O4 Rh1 Sb1 in I4₁md by r2SCAN, harmonic -> frequency of the lowest-lying optic mode at the Brillouin-zone centre (r²SCAN, imaginary taken as negative) 46 cm⁻¹, largest vibrational wavenumber at the Brillouin-zone centre (r2SCAN, LO shift omitted) 774 cm⁻¹, lowest phonon frequency at cell-doubling wave vectors from r2SCAN (negative values denote imaginary modes) 102 cm⁻¹, r²SCAN minimum phonon frequency (negative if imaginary, otherwise set to 0) 0 cm⁻¹, maximum phonon wavenumber at the r2SCAN level 776 cm⁻¹, average phonon frequency (r2SCAN) 409 cm⁻¹
Ir3 Ni1 in Pm3̄m, element: Ni by r2SCAN, harmonic -> frequency of the lowest-lying optic mode at the Brillouin-zone centre (r²SCAN, imaginary taken as negative) 115 cm⁻¹, largest vibrational wavenumber at the Brillouin-zone centre (r2SCAN, LO shift omitted) 201 cm⁻¹, lowest phonon frequency at cell-doubling wave vectors from r2SCAN (negative values denote imaginary modes) 83 cm⁻¹, r²SCAN minimum phonon frequency (negative if imaginary, otherwise set to 0) 0 cm⁻¹, maximum phonon wavenumber at the r2SCAN level 232 cm⁻¹, average phonon frequency (r2SCAN) 151 cm⁻¹
Al2 Cs2 O1 Se3 in P1̄ by r2SCAN, harmonic -> frequency of the lowest-lying optic mode at the Brillouin-zone centre (r²SCAN, imaginary taken as negative) 9 cm⁻¹, largest vibrational wavenumber at the Brillouin-zone centre (r2SCAN, LO shift omitted) 743 cm⁻¹, lowest phonon frequency at cell-doubling wave vectors from r2SCAN (negative values denote imaginary modes) 11 cm⁻¹, r²SCAN minimum phonon frequency (negative if imaginary, otherwise set to 0) 0 cm⁻¹, maximum phonon wavenumber at the r2SCAN level 748 cm⁻¹, average phonon frequency (r2SCAN) 203 cm⁻¹
Ca4 Si7 Zn1 in P6̄m2 by r2SCAN, harmonic -> frequency of the lowest-lying optic mode at the Brillouin-zone centre (r²SCAN, imaginary taken as negative) 62 cm⁻¹, largest vibrational wavenumber at the Brillouin-zone centre (r2SCAN, LO shift omitted) 454 cm⁻¹, lowest phonon frequency at cell-doubling wave vectors from r2SCAN (negative values denote imaginary modes) 48 cm⁻¹, r²SCAN minimum phonon frequency (negative if imaginary, otherwise set to 0) 0 cm⁻¹, maximum phonon wavenumber at the r2SCAN level 454 cm⁻¹, average phonon frequency (r2SCAN) 217 cm⁻¹